Calculated properties

We ran PET-OMat-S (machine-learned potential) on Co4NiPd3Si4 [I-42m, tetragonal] (same cell size and shape as Pt4NiPd3Si4) and found that its lowest Γ-point phonon frequency excluding acoustic modes (imaginary reported as negative) is -98.35 cm⁻¹.
We ran DFT-HSE06 on D03 Cu3Al (+1.5% uniaxial deformation along [111]) and found that its lowest Γ-point phonon frequency excluding acoustic modes (imaginary reported as negative) is 143.3 cm⁻¹.